| formula | space group | system | observed | theory | remark | result |
|---|---|---|---|---|---|---|
| Au5Ag4In2 | Pbam | neutral antisite gold on the indium sublattice, 44-atom cell, μ_i = μ_i(pure element) | - | PBEsol | - | energy of formation 0.16 eV |
| Ag2PO4 | Fddd | - | - | BEEF-vdW | - | DOS within ~0.4 eV of E_F 0.347 states/eV per atom |
| Ir2Cu3Al5 | C2/m | neutral aluminum vacancy defect (next to 5 Al, 4 Cu and 2 Ir), 30-atom host supercell | - | r2SCAN | - | DOS within ~0.4 eV of E_F 0.326 states/eV per atom |
| BeCd3S4(100) surface | I-42m | 14.0 Å thick film | - | LDA | - | ionisation energy 6.27 eV |
| Ag2SnTe3 | Cmc21 | - | - | HSE06 | - | volume 33.9 Å3/atom |
| TiMoAlN | P-3m1 | - | - | r2SCAN | - | DOS within ~0.4 eV of E_F 0.598 states/eV per atom |
| ZrGa2-type TiAl2 | - | manganese dopant on an aluminum site (site 1 of 3), site fraction 1/24 | - | r2SCAN | - | DOS within ~0.4 eV of E_F 0.486 states/eV per atom; spin polarization near the Fermi level -4.53 %; highest spin moment of any atom 3.438 Bohr magnetons |
| Ce3FeAlS7 | P63 | neutral S vacancy (site 1 of 3), 24-atom cell | - | PBEsol+SOC | - | DOS within ~0.4 eV of E_F 2.034 states/eV per atom; total spin magnetic moment of the cell 7.493 Bohr magnetons; highest spin moment of any atom 2.199 Bohr magnetons; highest atom-resolved orbital moment m_L in absolute value 0.671 Bohr magnetons |
| CoNbGe2(100) surface | P4/nmm | 5.5 Å thick film | - | LDA | - | calculated band gap 0.00 eV |
| Tl4InBr5 | I4/m | - | - | PBEsol | - | formation energy per atom -0.84 eV/atom |
| La3Y5S8 | R-3m | neutral hydrogen interstitial, 32-atom host supercell | - | PBEsol | - | DOS within ~0.4 eV of E_F 0.456 states/eV per atom |
| CsLiI2(100) surface | P4/nmm | 11.0 Å thick film | - | HSE06 | - | average nearest-neighbor distance 3.000 Å; vertical distance between the film's topmost and bottommost nuclei 9.060 Å; shortest interatomic distance 2.658 Å |
| MgCu3Zn9 | P-1 | neutral Mg-on-Cu antisite (next to 2 Cu and 8 Zn), 26-atom cell | - | LDA | - | DOS within ~0.4 eV of E_F 0.297 states/eV per atom |
| zincblende GaP | - | zirconium dopant on a gallium site, site fraction 1/16 | undoped GaP (zincblende, F-43m): band gap 2.25 eV (300 K) | r²SCANh | - | calculated largest E_g near the Fermi energy 1.440 eV; calculated ε(lowest unoccupied) − ε(highest occupied) 0.000 eV; total spin magnetic moment of the cell 1 Bohr magnetons; highest spin moment of any atom 0.414 Bohr magnetons |
| Ti4MoC4(001) surface | I4/m | 8.6 Å thick film | - | r2SCAN | - | DOS within ~0.2 eV of E_F 0.272 states/eV per atom |
| InGa2AsSb2 | Pm | selenium dopant on an arsenic site (next to 4 Ga), site fraction 1/4 | - | r2SCAN | - | lattice parameter a 7.543 Å; lattice constant b 4.376 Å; c-axis length 10.62 Å; average distance from the dopant site to its 4 nearest neighbors 2.635 Å; atomic volume change ΔΩ/Ω_0 1.626 % |
| Ir | C2/m | neutral nitrogen interstitial, 27-atom cell, μ_i = μ_i(pure element) | - | optB88-vdW | doubtful: it includes the strain energy of another functional's geometry | energy of formation 3.32 eV |
| Ga8P3As5 | Cm | neutral arsenic vacancy defect (site 2 of 5), 32-atom cell, μ_i = μ_i(pure element) | - | r2SCAN | - | energy of formation 3.44 eV |
| Y4PtZn2Al(11-20) surface | R-3m | 7.5 Å thick film | - | LDA | - | DOS within ~0.2 eV of E_F 0.755 states/eV per atom |
| Pt2CuGa | I4/mmm | neutral antisite gallium on the copper sublattice, 32-atom cell, μ_i = μ_i(pure element) | - | PBEsol | - | energy of formation -0.53 eV |
| Ti2Ir3Rh3 | P-6m2 | - | - | HSEsol | - | DOS within ~0.4 eV of E_F 0.567 states/eV per atom |
| Mn2FePd3Ni3 | R32 | - | - | PBEsol+DMFT | not the ground state | max. long-lived d moment (PM state) 3.789 Bohr magnetons; largest instantaneous d-shell magnetic moment 3.899 Bohr magnetons |
| SrPdInGa3 | Cmcm | - | - | PBEsol | - | volume 20.4 Å3/atom |
| Sc5RhAu4(110) surface | P4/mmm | 7.0 Å thick film | - | r2SCAN | - | γ_surf 1.24 J m⁻² |